Simulation summary

formula  space group  functional  shortest center-to-vertex distance in the W coordination polyhedron [angstrom]  first-shell W bond distance (max.) [angstrom]
W5Te8  C2/m  DFT (r2SCAN)  2.649  3.034